Calculated properties

wurtzite GaN [P6_3mc, no. 186], pair made of a manganese-on-gallium substitution and a zinc-on-gallium substitution (MnGa–ZnGa), ground-state configuration in each charge state; HSE06 (remark: not checked against measurements); change in charged-state formation energy at EF = VBM, q = +1, hydrostatic ΔV/V = -1.5% 2 meV; change in charged-state formation energy at EF = VBM, q = +1, hydrostatic ΔV/V = +1.5% -5 meV; change in defect formation energy at -2% biaxial strain in the (001) plane for charge state +1, with the Fermi level at the VBM 52 meV; change in defect formation energy at +2% biaxial strain in the (001) plane for charge state +1, with the Fermi level at the VBM 38 meV; E_form(ε = -1%) − E_form(ε = 0), uniaxial σ ∥ [100], q = +1, EF = EV, lowest-energy orientation 47 meV; E_form(ε = +1%) − E_form(ε = 0), uniaxial σ ∥ [100], q = +1, EF = EV, lowest-energy orientation 21 meV
step Al(CH3)2Cl* + CuCl* → Al(CH3)2Cl2* + Cu* on the η2-CuAl(001) surface terminated by Al/Cu (setting b < c < a); harmonic transition-state theory on rev-vdW-DF2 (remark: this method missed its lab check on barriers); log10 of the site-normalized forward rate constant in s⁻¹ at unit coverages, 200 °C 2.8; log10 of the site-normalized forward rate constant in s⁻¹ at unit coverages, 300 °C 4.4; log10 of the site-normalized forward rate constant in s⁻¹ at unit coverages, 400 °C 5.5; log10 of the reverse rate constant in s⁻¹ at 300 °C, per site at unit coverages 7.2
clean RuAl(110), ordered monolayer of the carboxylic acid C5H10O2 (R-COOH → RCOO* + ½ H2, R = butyl), coverage 3.99 molecules nm⁻², 1 per surface cell; rev-vdW-DF2 (remark: this kind of calculation missed its lab check; r2SCAN+rVV10's magnetism here may be an artefact); SAM thickness (uncoated surface's top atom to molecules' top atom, H atoms excluded) 6.6 angstrom
Ru(CO)4 on O-precovered Ru(0001) (10.1 O/nm²), slab cell with a surface area of 1.59 nm²; RPBE//rev-vdW-DF2 (remark: the same calculation in rev-vdW-DF2 missed its lab check on clean surfaces; a ligand is bound by another atom than usual); adsorption energy ΔE_ads (exothermic negative) -0.61 eV
Si(100)-(2×1) slab fully Cl-capped at the dimers, one Cl per dimer atom, etch step (*Si)2SiCl2 + F(g) → (*Si)SiCl2F + *Si• (F• breaking the Si-Si back bond; once the site has reacted with 1 Cl2), 1.18 nm² slab cell; r2SCAN+rVV10 (remark: includes the strain of a crowded layer); ΔZPE_ads (before reaction) 0.02 eV
monoclinic HfO2(001) slab confined between the (001) faces of two Ti3AlC electrodes, C on O's site (1.5 Å outside the electrode's outer plane; nearest its centre are C at 0.0 Å, Al at 2.0 Å and Hf at 2.1 Å) in a stack; PBEsol on r2SCAN geometries (remark: atoms' shifts narrowly missed their lab check; one small model of the interface; atoms move off their sites; the stack's own moments are left out); defect-induced initial-state O 1s binding-energy shift for one atom 3.2 Å from the defect center (lower-valued of 2 site types at that distance) -0.29 eV; initial-state O 1s core-level shift (CLS) in binding energy due to the defect for a single atom at 3.2 Å from its centre (higher in value of 2 inequivalent sites there) -0.13 eV; O 1s ΔBE due to the defect (initial state, single atom, r = 3.3 Å from the defect centre) -0.29 eV; Al 2p ΔBE due to the defect (initial state, single atom, r = 3.3 Å from the defect centre) -0.19 eV; O 1s ΔBE due to the defect (initial state, single atom, r = 3.4 Å from the defect centre) -0.17 eV; O 1s ΔBE due to the defect (initial state, single atom, r = 3.6 Å from the defect centre) -0.02 eV
Cu [Fm-3m], Zr-S pair (Zr on Cu's site and S on Cu's site), 108-site supercell; r²SCAN (remark: this method missed its lab check on indium's pairs in Cu and Ag); maximum binding energy among the configurations examined (attraction positive) 0.501 eV
gaseous AlMe2(NHtBu), name: (tert-butylamido)dimethylaluminium; binary-encounter-Bethe (BEB) theory on G0W0 levels//ωB97X-D3(BJ) (remark: not checked against measurements); ionization rate constant Kiz for Maxwellian electrons at Te = 2 eV 5.9e-16 m³/s; ionization rate constant Kiz for Maxwellian electrons at Te = 3 eV 4.8e-15 m³/s; ionization rate constant Kiz for Maxwellian electrons at Te = 5 eV 3.2e-14 m³/s; ionization rate constant Kiz for Maxwellian electrons at Te = 10 eV 1.7e-13 m³/s
polar orthorhombic (Pca21) Hf0.5Zr0.5O2 with Sc on 12.5% of the cation sites and compensating vacancies on 3.12% of the O sites, (111) film at -2% biaxial strain, one quasi-random Hf14Zr14Sc4O62 cell, uniform polarization reversal through the tetragonal structure; PBEsol (remark: the same calculation in r2SCAN+rVV10 missed its lab check; the polar phase is strongly distorted; real films switch at far lower fields); theoretical intrinsic coercivity from the steepest slope of the polarization-reversal path, forward 4.4 MV/cm; Ec,int from the path's maximum slope, backward direction 3.3 MV/cm
PtAl2 [Fm-3m], fluorite-type structure, under a constant hydrostatic pressure of 8 GPa, in tension along [100], other stresses relaxed, stress and strain counted from the hydrostatic state; r²SCAN (remark: past the first instability in r2SCAN); interatomic distance for the most elongated Al–Al neighbor pair under 55% tensile strain 4.496 angstrom; interatomic distance for the most elongated Al–Al neighbor pair under 57.5% tensile strain 4.568 angstrom; interatomic distance for the most elongated Al–Al neighbor pair under 60% tensile strain 4.641 angstrom; interatomic distance for the most elongated Al–Al neighbor pair under 62.5% tensile strain 4.713 angstrom; interatomic distance for the most elongated Al–Al neighbor pair under 65% tensile strain 4.786 angstrom
the reaction Al(C2H5)2I* → Al(C2H5)I* + C2H5* on Al/Cu-terminated θ-CuAl2(101); harmonic transition-state theory on rev-vdW-DF2 (remark: this method missed its lab check on barriers; the barrier may be far too high, as the path may not begin at the reactant's lowest pose; no saddle was found on the path); log10 of the reverse rate constant in s⁻¹ at 300 °C, per site at unit coverages 9.4; log10 of the reaction probability per incident gas molecule at 300 °C 0.0
luzonite Ga3AlAs4 [P-43m], Se on As's site, an ordered alloy; DD-RSH-CAM (remark: this method missed its lab check); maximum stable charge state, q_max 1 e; minimum stable charge state 0.00 e
In-Ga-Zn oxide (amorphous, 1:3:6 metal atomic ratio), O atom (bonded to 2 Ga and 1 Zn; to 2 Ga and 2 Zn without the defect; 3.16 Å from the defect) at an O vacancy with one H 2.5 Å away (charge -1; as H on metal; the missing O was bonded to 1 Ga and 2 Zn; the metals nearest to the vacant site are Zn at 1.3 Å, Ga at 1.7 Å, Ga at 2.8 Å, Zn at 2.9 Å and Zn at 3.4 Å); HSE06 on r2SCAN geometries (remark: such values missed their lab check; a learned potential made the glass; metals trap two of the electrons, and in HSE06 such forms are almost never as stable as charge +1); oxygen-17 quadrupolar coupling C_Q 3.66 MHz
[TaO(C2H3O2)2(OH)2(H2O)]⁻ dissolved in water, distorted octahedral, singlet, ligand bound by 2 carboxyl O; ligand, in any protonation state: acetate; ωB97M-V/SMD//B3LYP-D4 with no outer waters; E(HOMO) -10.306 eV; LUMO energy (may be a diffuse state) 0.843 eV; solvation energy ΔE_solv in implicit solvent -275.7 kJ/mol; electric dipole moment with respect to the center of mass 10.10 D
ZrHfO4 [Pc, no. 7], cobalt-on-hafnium substitution (CoHf), polar orthorhombic phase, Hf and Zr in alternate (001) planes, charge -3, spin 1, about C1 symmetry, nucleus: Hf with 8 O at 2.03 to 2.88 Å, 4.7 Å from the atom with the most spin; r2SCAN on HSE06 geometries (remark: hardly checked against measurements for such a metal; the isotropic part lacks core polarization); Hf-177 isotropic HFCC -0.74 MHz; ¹⁷⁷Hf dipolar HFC A_dip (A∥ = A_iso + 2A_dip) 0.05 MHz
ferroelectric TaLiO3, vanadium-on-lithium substitution; HSE06 (remark: less sure for a partly filled d or f shell; the host's gap is unsure; this method missed its lab check); E(4+/3+) - E_VBM 1.86 eV; E_CBM - E(4+/3+) 3.57 eV; E(3+/2+) - E_VBM 2.53 eV; E_CBM - E(3+/2+) 2.90 eV; E(2+/+) - E_VBM 3.83 eV; E_CBM - E(2+/+) 1.60 eV
monoclinic ZrO2, pair made of a nitrogen-on-oxygen substitution and a silicon-on-zirconium substitution (NO–SiZr), charge 0, spin 1/2, on the O site with 4 Zr at a mean 2.21 Å, about C1 symmetry, nucleus: Si with 3 O at 1.65 to 1.70 Å and 1 N at 1.77 Å, part of the defect, 1.77 Å from the atom with the most spin; r2SCAN on HSE06 geometries (remark: this charge is never the stable one); net spin within the atom's Voronoi cell -0.005 electrons
GaAs [F-43m, no. 216], (111)[1-10] shear loading, all other σij = 0; r²SCAN; small-strain shear modulus 39 GPa
gas-phase conversion of ZrCl4 to ZrBrCl3 via protonolysis by HBr with release of HCl; PW6B95-D3(BJ)//ωB97X-D3(BJ) (remark: the same calculation in ωB97M-V missed its lab check on activation energies); H(TS) − H(separated reactants) at 298 K on the singlet (S = 0) surface 20.5 kJ/mol
SiH2CH3 adsorbed on Ni/Si-terminated NiSi(111) precovered with 1.9 acac per nm², 1.54 nm² cell, acac: acetylacetonate; rev-vdW-DF2 (remark: this method missed its lab check on clean surfaces; the clean surface's cell may differ in width); adsorption energy penalty vs. the clean surface (positive = weaker binding) 0.16 eV
In-Ga-Zn oxide (amorphous, 5:1:3 metal atomic ratio), H atom (neighbours In at 1.96 Å (which has 5 O), In at 1.96 Å (5 O); nearest O at 2.57 and 2.61 Å) at interstitial H (charge -1; as H on metal; nearest metals In at 2.0 Å, In at 2.0 Å, Zn at 2.6 Å, Zn at 3.0 Å and Ga at 3.2 Å); r²SCAN (remark: such values missed their lab check, which had only other elements; a learned potential made the glass; usually not the lowest form at this charge); ²H quadrupole coupling C_Q (eQV_zz/h) 0.049 MHz; quadrupole asymmetry parameter η 0.26
reaction Mo(CH3C(CH2)(CH3)N)((CH3)3CN)(N(CH3)2)2* → Mo((CH3)3CN)(N(CH3)2)2* + CH3C(CH2)(CH3)N* on Mo/N-terminated β-Mo2N(001); harmonic transition-state theory on r2SCAN+rVV10//rev-vdW-DF2 (remark: the same calculation in rev-vdW-DF2 missed its lab check on barriers); log10 k_fwd (s⁻¹) at 200 °C -0.6; log10 k_fwd (s⁻¹) at 300 °C 1.7; log10 k_fwd (s⁻¹) at 400 °C 3.4; log10 of the reverse rate constant in s⁻¹ at 300 °C, per site at unit coverages 0.7
interstitial Mo atom in sp²-bonded a-BN, EF = Eg/2 above the VBM; PBEsol on r2SCAN geometries (remark: not checked against measurements; the glass is a bond-switching model; this method may prefer other sites); equilibrium charge state 1 e
c-BN, Cu substitutional on B, net magnetization 1 μB (q = -1), 0 μB (q = -2); DD-r2SCAN (remark: such barriers missed their lab check, and real ones can be far lower); classical e⁻ capture barrier (CCD curve crossing, q_initial = -1) 2.17 eV; Eb (Marcus), electron capture, q = -1 2.13 eV
amorphous Si3N4 with 4.3 NH2 and 4.3 NH per nm², reaction NH2* + H2S → SH* + NH3 (surface group's replacement), A_cell = 1.16 nm²; rev-vdW-DF2//r2SCAN+rVV10 (remark: not checked against measurements; one patch of a glass that a learned potential made); adsorption energy prior to reaction (negative values indicate binding) -0.51 eV; net energy change from isolated reactants to isolated products at the most favorable site examined -0.22 eV
Hf-site In near the a-HfO2/a-In3GaZn2O8 interface, a-HfO2 side, 0.7 Å from interface 2, site with 8 O nearest neighbors; r²SCAN (remark: one site in one model; includes a wider rearrangement of the stack; involves a charge at which the stack's own anions bond to each other; the same calculation in HSE06 missed its lab check); Hubbard U of the defect level, U_eff, with q = 0 as the middle charge state 0.26 eV
reaction 5/3 Ni2Al3(s) + NiCl2(g) → 13/3 NiAl(s) + 1/3 [AlCl3]2(g); rev-vdW-DF2 (remark: this method missed its lab check, putting depositions too far uphill); ΔE_rxn (electronic) -4.34 eV; ΔG_rxn (200 °C, each gas at 1 bar) -3.83 eV; ΔG_rxn (300 °C, each gas at 1 bar) -3.72 eV; ΔG_rxn (400 °C, each gas at 1 bar) -3.62 eV
(110)-oriented BaTiO3/BaSnO3 perovskite superlattice, 3 and 1 cation planes in turn, stress-free, space group Pmm2, pseudocubic axes a ≤ b; PBEsol (remark: not checked against measurements; the cell is polar, so this may be a frozen ferroelectric's response); ionic polarisation (point-charge model, formal valences) 17.9 μC cm⁻²
hydroxylated (101) face of α-cristobalite SiO2 with 4.9 OH nm⁻² present as single silanols, band of the bend of OH bonded to Si (mixed with the Si-O stretch of OH bonded to Si; motion of the slab's own bonds; one mode per cell) at the reacting site before the step O-H* + Si(nPr)Cl3 → O-Si(nPr)Cl2* + HCl, 1.6 nm² per periodic cell; r2SCAN+rVV10 (remark: such values missed their lab check in r2SCAN+rVV10); harmonic vibrational frequency 983 cm-1
Hf(CH3O)_ads → Hf_ads + CH3O_ads on Hf/N-terminated HfN(100); optB88-vdW//rev-vdW-DF2 (remark: this method puts whole depositions too far uphill); reaction energy with each species adsorbed separately 0.77 eV
rutile SnO2 [P4_2/mnm, no. 136], pair made of an indium-on-tin substitution and a nitrogen-on-oxygen substitution (InSn–NO), charge +4, C1 symmetry, local vibrational mode: the 2nd highest of 4, mainly a stretch of O-N; r²SCAN (remark: its lab check passed, but had no case like this); harmonic frequency 1155 cm-1; harmonic LVM frequency (defect nitrogen as ¹⁵N instead of ¹⁴N) 1130 cm-1; harmonic wavenumber after ¹⁶O → ¹⁸O isotopic substitution of one oxygen atom 1.28 Å from the defect's nitrogen 1136 cm-1
C on O's site with added H near the interface of amorphous SiO2 on amorphous InGaZnO4 (model 2), 6.6 Å into the amorphous InGaZnO4 from interface 1; HSE06 (remark: one site in one model; the defect moves or rebonds away from this site; its depth differs with its charge); integrated spin density in charge state +4 1 Bohr magnetons; maximum on-site spin moment from Hirshfeld partitioning, on C, charge state +4 0.45 Bohr magnetons